Ca₃SnSe₄ in Cmmm was studied in DFT-PBEsol, where its transverse speed of sound in a polycrystal equals 2.651 km/s and its elastic Debye temperature equals 296.2 K. Na2GeBr3Cl in Amm2 was studied in DFT (LDA), where its transverse speed of sound in a polycrystal equals 1.755 km/s and its elastic Debye temperature equals 197.4 K. MgBe₃Se₄ in P-43m was studied in PET-OMAD-S (machine-learned potential), where its transverse speed of sound in a polycrystal equals 2.957 km/s and its elastic Debye temperature equals 367.1 K. Rb₂YScSeS₃ in Pm was studied in SevenNet-0 (machine-learned potential), where its transverse speed of sound in a polycrystal equals 2.504 km/s and its elastic Debye temperature equals 275.8 K. Within HSE12, RbNaAg₄Au₂S₄ in C2/m is found to have a transverse speed of sound in a polycrystal of 0.805 km/s and an elastic Debye temperature of 87.39 K. Within DFT-PBEsol, Rh2Ir in Immm is found to have a transverse speed of sound in a polycrystal of 3.505 km/s and an elastic Debye temperature of 484.5 K. Within DFT-PBEsol, CuAu-ordered AlGaN₂ is found to have a transverse speed of sound in a polycrystal of 4.861 km/s and an elastic Debye temperature of 725.1 K. Within SevenNet-0 (machine-learned potential), Zr₄Ag₃AuZn₄ in Imm2 is found to have a transverse speed of sound in a polycrystal of 1.677 km/s and an elastic Debye temperature of 213.6 K. Within DFT-PBEsol, NaSe₃ in Imm2 is found to have a transverse speed of sound in a polycrystal of 1.298 km/s and an elastic Debye temperature of 148.7 K. Within DFT-PBEsol, NaHfZrN₃ in C2/m is found to have a transverse speed of sound in a polycrystal of 3.482 km/s and an elastic Debye temperature of 494.1 K. Ca₃MgRh₄N₄ in I-42m was studied in PET-MAD-S 1.6 (machine-learned potential), where its transverse speed of sound in a polycrystal equals 3.153 km/s and its elastic Debye temperature equals 425.4 K. Within PET-MAD-S 1.6 (machine-learned potential), Ba₃SrLi₃AgAs₄ in Cm is found to have a transverse speed of sound in a polycrystal of 2.538 km/s and an elastic Debye temperature of 279.7 K. Within hybrid DFT (HSE06), PbLaO₂F in P2₁/m is found to have a transverse speed of sound in a polycrystal of 1.790 km/s and an elastic Debye temperature of 218.7 K. Within DFT (r2SCAN), GaAl3P3As in Pm is found to have a transverse speed of sound in a polycrystal of 4.034 km/s and an elastic Debye temperature of 483.4 K. Within DFT-PBEsol, AgCuCdSnSe₂S₂ in P1 is found to have a transverse speed of sound in a polycrystal of 1.851 km/s and an elastic Debye temperature of 215.9 K. Within PET-OMat-S (machine-learned potential), HfZr₂Pt₃Zn₃ in Amm2 is found to have a transverse speed of sound in a polycrystal of 2.101 km/s and an elastic Debye temperature of 270.1 K. Fr₆H₂BrCl₃ in Cm was studied in PET-MAD-S 1.6+D3(BJ) (machine-learned potential), where its transverse speed of sound in a polycrystal equals 1.054 km/s and its elastic Debye temperature equals 102.9 K. Within PET-OMat-S (machine-learned potential), LaGaTeSe in Pmc2₁ is found to have a transverse speed of sound in a polycrystal of 2.230 km/s and an elastic Debye temperature of 244.7 K. Al₇NP₆ in I-4m2 was studied in DFT-PBEsol, where its transverse speed of sound in a polycrystal equals 4.439 km/s and its elastic Debye temperature equals 555.8 K. NbH in Cccm was studied in DFT (r2SCAN), where its transverse speed of sound in a polycrystal equals 3.052 km/s and its elastic Debye temperature equals 467.6 K. Within DFT-PBEsol, CaAuMnSi2 in I-4m2 is found to have a transverse speed of sound in a polycrystal of 2.787 km/s and an elastic Debye temperature of 356.6 K. Within hybrid DFT (HSE06), In₃AlAs₃Sb in Pmm2 is found to have a transverse speed of sound in a polycrystal of 2.420 km/s and an elastic Debye temperature of 262.8 K. Ge3Si5C8 in P3m1 was studied in DFT-PBEsol, where its transverse speed of sound in a polycrystal equals 6.303 km/s and its elastic Debye temperature equals 931.8 K. Fe₄Ag₅ in I4/mmm was studied in DFT-PBEsol, where its transverse speed of sound in a polycrystal equals 2.144 km/s and its elastic Debye temperature equals 293.8 K. Within DFT-PBEsol, GeSi4 in C2/m is found to have a transverse speed of sound in a polycrystal of 4.473 km/s and an elastic Debye temperature of 538.5 K. Within DFT-PBEsol, WMoRuPt in Pmmm is found to have a transverse speed of sound in a polycrystal of 3.301 km/s and an elastic Debye temperature of 446.7 K. Within DFT-PBEsol, Rb2TiBrCl5 in I4mm is found to have a transverse speed of sound in a polycrystal of 1.480 km/s and an elastic Debye temperature of 161.9 K. Within DFT-PBEsol, Ti₃Mn in Immm is found to have a transverse speed of sound in a polycrystal of 3.464 km/s and an elastic Debye temperature of 470.4 K. Within DFT-PBEsol, K₂SiGeH₆ in Pm is found to have a transverse speed of sound in a polycrystal of 2.106 km/s and an elastic Debye temperature of 277.9 K. KNa₂Au₃SbP in R3m was studied in DFT-PBEsol, where its transverse speed of sound in a polycrystal equals 1.407 km/s and its elastic Debye temperature equals 161.7 K. SrPbHf₂S₂O₄ in Cm was studied in DFT-PBEsol, where its transverse speed of sound in a polycrystal equals 2.924 km/s and its elastic Debye temperature equals 372.9 K. MgHg₃S₂SeTe in Cm was studied in DFT-PBEsol, where its transverse speed of sound in a polycrystal equals 1.417 km/s and its elastic Debye temperature equals 157.1 K.